Simulation summary

## β-Si3N4(0001) with 6.0 NH2 and 6.0 NH per nm², band of the Si-N stretch of NH2 bonded to Si (mixed with the motion of the slab's own bonds; one mode per cell) at the reacting site after the step N-H* + Hf(NMe2)4 → N-Hf(NMe2)3* + HNMe2, 1.5 nm² cell
r2SCAN+rVV10 results
remark: the product may have lower forms
mean bond distance of the stretching bonds: 1.712 angstrom
Cartesian spring constant between the bonded atoms along the internuclear axis: 21.7 eV/Å²
weight of the assigned motion in the band: 52 %

## hydroxylated monoclinic HfO2(-111) slab carrying 2.3 bridging and 2.3 terminal OH groups per square nanometer, band of the O-H stretch of hydrogen-bonded OH bonded to two Hf (2 modes per cell) at the reacting site before the step O-H* + SiMe3(NMe2) → O-SiMe3* + HNMe2, slab model with a cell area of 1.3 nm²
r2SCAN+rVV10 results
mean bond distance of the stretching bonds: 0.997 angstrom
Cartesian spring constant between the bonded atoms along the internuclear axis: 34.0 eV/Å²
H···O hydrogen bond distance: 1.73 angstrom

## SiO2 (amorphous, surface OH: 4.1 nm⁻²), band of the Si-O stretch of OH bonded to Si (mixed with the motion of the slab's own bonds; the lower in wavenumber of 2 such; one mode per cell) at the reacting site after the step O-H* + SiMe3(NMe2) → O-SiMe2(NMe2)* + CH4, slab model with a cell area of 1.5 nm²
r2SCAN+rVV10 results
remark: one small patch, and a learned potential made the glass; the product may have lower forms
mean bond distance of the stretching bonds: 1.625 angstrom

## otherwise H-covered Si(111), band of the Si-H stretch of SiH bonded to three Si (3 modes per cell) at the reacting site after the step SiH2Cl2(g) → SiHCl2* + H* (at two neighbouring top atoms (bare Si and bare Si)), 1.2 nm² cell
rev-vdW-DF2 results
remark: the product may have lower forms
mean bond distance of the stretching bonds: 1.504 angstrom

## clean (0001) surface of ruthenium, band of the Mo-Cl stretch of Cl bonded to Mo and Ru (mixed with the Ru-Cl stretch of Cl bonded to Mo and Ru; one mode per cell) at the reacting site after the step MoO2Cl2 → MoOCl2* + O*, slab model with a cell area of 1.0 nm²
r2SCAN+rVV10 results
remark: the product may have lower forms
mean bond distance of the stretching bonds: 2.388 angstrom
Cartesian spring constant between the bonded atoms along the internuclear axis: 7.2 eV/Å²
weight of the assigned motion in the band: 60 %

## OH-terminated α-Al2O3(0001) with 15.3 bridging OH nm⁻², band of the O-H stretch of hydrogen-bonded OH bonded to two Al (the lower in wavenumber of 2 such; one mode per cell) at the reacting site after the step O-H* + Hf(OMe)4 → O-Hf(OMe)3* + MeOH, slab model with a cell area of 1.4 nm²
r2SCAN+rVV10 results
remark: the product may have lower forms
mean bond distance of the stretching bonds: 0.985 angstrom
Cartesian spring constant between the bonded atoms along the internuclear axis: 37.8 eV/Å²
H···O hydrogen bond distance: 1.69 angstrom

## (110)-oriented germanium with hydrogen surface termination outside the reaction site, band of the Si-H stretch of SiH2 bonded to Ge and Si (2 modes per cell) at the reacting site after the step Si2H6(g) → Si2H5* + H* (at two bonded surface atoms (bare Ge and bare Ge)), slab model with a cell area of 1.4 nm²
PBEsol results
remark: the product may have lower forms
mean bond distance of the stretching bonds: 1.506 angstrom

## clean Si0.75Ge0.25(001)-2×1, band of the Si-H stretch of SiH bonded to Ge and two Si (one mode per cell) at the reacting site after the step SiH4(g) → SiH3* + H* (at the two atoms of one dimer (bare Si and bare Si)), slab model with a cell area of 2.4 nm²
r2SCAN+rVV10 results
remark: the product may have lower forms
mean bond distance of the stretching bonds: 1.493 angstrom
Cartesian spring constant between the bonded atoms along the internuclear axis: 16.1 eV/Å²